Compound & Case & Theory & Remark & Peak cross-section of the O K-edge absorption (1st of 2 peaks) [Mb] & Peak cross-section of the O K-edge absorption (2nd of 2 peaks) [Mb] \\
\hline
amorphous InGaZnO4 with a low mass density of 4.75 g cm⁻³ & O atom (neighbours Ga at 1.81 Å (which has 4 O), Zn at 1.90 Å (4 O), Zn at 1.92 Å (4 O)), no defects, quench #5, broadening = 1 eV, energy calibrated to expt. ZnO peak & r2SCAN with a full core hole & not checked against measurements; a learned potential made the glass & 1.41 & 0.48 \\